DFT results

Q: What does dielectric-dependent r²SCAN hybrid on r²SCAN geometries give for Hg replacing Zn at a screw-type threading dislocation with a c-type Burgers vector in zinc(II) oxide in P63mc, no. 186 (b = [0001], u = [0001], lowest-energy core of those found, linear defect density 1/(10.4 Å)) (remark: the same calculation in r2SCAN missed its lab check in Si)?
A: The binding energy to the dislocation (positive if they attract, charge 0) is 1.30 eV.

Task: estimate the HSE06 on r²SCAN geometries result for Cd on In's site at the In core of the 30° Shockley partial in InP in F-43m (Burgers vector 1/6⟨112⟩, line along ⟨110⟩, glide plane (111), core structure: glide set, with its core atoms paired along the line, one defect per 16.7 Å of line) (remark: the same calculation in r2SCAN missed its lab check in Si; includes the potential of a charged line, which depends on the cell).
Answer: binding energy to the dislocation (positive if they attract, Fermi level 65% of the way up the gap, charge +1 at the core and -1 in the bulk) 0.79 eV and binding energy to the dislocation (positive if they attract, charge -1) 0.03 eV

Q: What does DFT (r2SCAN) give for Fe on Ga's site at the perfect basal screw dislocation in GaN in P63mc (Burgers vector 1/3⟨11-20⟩, line along ⟨11-20⟩, core structure: shuffle set, in the middle of a six-membered ring, one defect per 12.7 Å of line) (remark: this method missed its lab check in Si)?
A: The binding energy to the dislocation (positive if they attract, charge 0) is 0.44 eV and the binding energy to the dislocation (positive if they attract, charge +1) is 0.80 eV.

Q: What does DFT (r2SCAN) give for C-site S at the 90° Si-core Shockley partial in silicon carbide in F-43m, no. 216 (Burgers vector 1/6⟨112⟩, line along ⟨110⟩, glide plane (111), core structure: glide set, with the double-period reconstruction, one defect per 12.3 Å of line) (remark: this method missed its lab check in Si)?
A: The binding energy to the dislocation (positive if they attract, charge +2) is 1.25 eV.

Task: estimate the HSE06 on r²SCAN geometries result for B on Ga's site at the Ga core of the perfect 60° dislocation in GaAs in F-43m (Burgers vector 1/2⟨110⟩, line along ⟨110⟩, glide plane (111), core structure: glide set, with a 5/7 ring and a single period, one defect per 16.0 Å of line) (remark: the same calculation in r2SCAN missed its lab check in Si).
Answer: binding energy to the dislocation (positive if they attract, charge 0) 0.78 eV

Task: estimate the DFT (r2SCAN) result for interstitial Ti at the perfect 60° dislocation in Si in Fd-3m (Burgers vector 1/2⟨110⟩, line along ⟨110⟩, glide plane (111), core structure: glide set, with a 5/7 ring and its core atoms paired along the line, one defect per 15.4 Å of line) (remark: this method missed its lab check).
Answer: binding energy to the dislocation (positive if they attract, Fermi level 0.21 eV above the valence band) 0.36 eV and binding energy to the dislocation (positive if they attract, Fermi level 0.34 eV above the valence band) 0.36 eV

Task: estimate the RPBE on PBEsol geometries result for Nb substituting for Ta at a ⟨100⟩ edge dislocation in tantalum metal in Im-3m, no. 229 (Burgers vector b = ⟨100⟩, ξ = ⟨011⟩, glide on (011), linear defect density of 1 per 9.3 Å) (remark: the same calculation in r2SCAN missed its lab check).
Answer: binding energy to the dislocation (positive if they attract) 0.08 eV

Task: estimate the r²SCAN on PBEsol geometries result for Co substituting for W at a ⟨100⟩ edge dislocation in tungsten in Im-3m, no. 229 (Burgers vector b = ⟨100⟩, ξ = ⟨011⟩, glide on (011), linear defect density of 1 per 8.9 Å) (remark: this method missed its lab check).
Answer: binding energy to the dislocation (positive if they attract) 2.11 eV

Task: estimate the HSE06 on r²SCAN geometries result for In on B's site at the As core of the 30° Shockley partial in BAs in F-43m (Burgers vector 1/6⟨112⟩, line along ⟨110⟩, glide plane (111), core structure: glide set, with its core atoms paired along the line, one defect per 13.5 Å of line) (remark: the same calculation in r2SCAN missed its lab check in Si).
Answer: binding energy to the dislocation (positive if they attract, charge 0) 1.29 eV

Task: estimate the HSE06 on r²SCAN geometries result for Be_Al substitutional defect in the Al core of a 60° full dislocation in aluminum arsenide in F-43m, no. 216 (Burgers vector 1/2⟨110⟩, line along ⟨110⟩, glide plane (111), core structure: glide set, with a 5/7 ring and a single period, one defect per 16.1 Å of line) (remark: the same calculation in r2SCAN missed its lab check in Si; includes the potential of a charged line, which depends on the cell).
Answer: binding energy to the dislocation (positive if they attract, Fermi level 0.43 eV above the valence band) 1.25 eV and binding energy to the dislocation (positive if they attract, Fermi level 1.48 eV above the valence band) 0.47 eV

Q: What does HSE06 on r²SCAN geometries give for nickel on the gallium sublattice at the Ga-core 30° Shockley partial dislocation in gallium(III) phosphide in F-43m, no. 216 (Burgers vector 1/6⟨112⟩, line along ⟨110⟩, glide plane (111), core structure: glide set, with its core atoms paired along the line, one defect per 15.4 Å of line) (remark: the same calculation in r2SCAN missed its lab check in Si)?
A: The binding energy to the dislocation (positive if they attract, Fermi level at mid-gap, charge 0 at the core and -1 in the bulk) is 0.43 eV, the binding energy to the dislocation (positive if they attract, charge 0) is 1.17 eV and the binding energy to the dislocation (positive if they attract, charge -1) is -0.07 eV.

Q: What does dielectric-dependent r²SCAN hybrid on r²SCAN geometries give for Si on Ge's site at the Lomer edge dislocation in Ge in Fd-3m (Burgers vector 1/2⟨110⟩, line along ⟨110⟩, glide plane (001), core structure: 5/7 ring, one defect per 16.1 Å of line) (remark: the same calculation in r2SCAN missed its lab check in Si; an electronic state is unsure; the crystal between the cell's cores is strongly sheared)?
A: The binding energy to the dislocation (positive if they attract, charge 0) is 0.16 eV.

Task: estimate the dielectric-dependent r²SCAN hybrid on r²SCAN geometries result for sodium on the cadmium sublattice at the Cd-core 30° Shockley partial dislocation in cadmium telluride in F-43m, no. 216 (Burgers vector 1/6⟨112⟩, line along ⟨110⟩, glide plane (111), core structure: glide set, unreconstructed, one defect per 18.5 Å of line) (remark: the same calculation in r2SCAN missed its lab check in Si; includes the potential of a charged line, which depends on the cell).
Answer: binding energy to the dislocation (positive if they attract, charge -1) 0.67 eV

Task: estimate the DFT (r2SCAN) result for nitrogen interstitial at an a-type edge dislocation threading along [0001] in aluminum nitride in P63mc, no. 186 (Burgers vector 1/3⟨11-20⟩, line along [0001], glide plane (1-100), core structure: 4 ring, one defect per 10.0 Å of line) (remark: this method missed its lab check in Si; may include the metastable core's own relaxation).
Answer: binding energy to the dislocation (positive if they attract, charge -1) 5.35 eV, binding energy to the dislocation (positive if they attract, charge +1) 3.90 eV and binding energy to the dislocation (positive if they attract, charge 0) 4.62 eV

Task: estimate the DFT (r2SCAN) result for B-site In at the 30° P-core Shockley partial in boron phosphide in F-43m, no. 216 (Burgers vector 1/6⟨112⟩, line along ⟨110⟩, glide plane (111), core structure: glide set, with its core atoms paired along the line, one defect per 12.8 Å of line) (remark: this method missed its lab check in Si).
Answer: binding energy to the dislocation (positive if they attract, Fermi level 0.15 eV above the valence band) 1.46 eV and binding energy to the dislocation (positive if they attract, Fermi level 1.15 eV above the valence band) 1.46 eV

Q: What does HSE06 on r²SCAN geometries give for N on S's site at the perfect screw dislocation in ZnS in F-43m (Burgers vector 1/2⟨110⟩, line along ⟨110⟩, core structure: shuffle set, in the middle of a six-membered ring, one defect per 15.2 Å of line) (remark: the same calculation in r2SCAN missed its lab check in Si)?
A: The binding energy to the dislocation (positive if they attract, Fermi level 0.13 eV above the valence band) is 1.47 eV and the binding energy to the dislocation (positive if they attract, Fermi level 3.19 eV above the valence band) is 0.15 eV.

Q: What does DFT (PBEsol) give for Mn on Zr's site at the prismatic ⟨a⟩ edge dislocation in Zr in P63/mmc (Burgers vector 1/3⟨11-20⟩, line along [0001], glide plane (1-100), one defect per 10.2 Å of line) (remark: the same calculation in r2SCAN missed its lab check in other metals)?
A: The binding energy to the dislocation (positive if they attract) is 0.76 eV.

Task: estimate the RPBE on PBEsol geometries result for hydrogen interstitial at the 60-degree dislocation with a 1/2⟨110⟩ Burgers vector in platinum in Fm-3m, no. 225 (b = 1/2⟨110⟩, line direction ⟨110⟩, slip plane (111), defect spacing of 8.3 Å along the line) (remark: the same calculation in r2SCAN missed its lab check in other metals).
Answer: binding energy to the dislocation (positive if they attract) 0.51 eV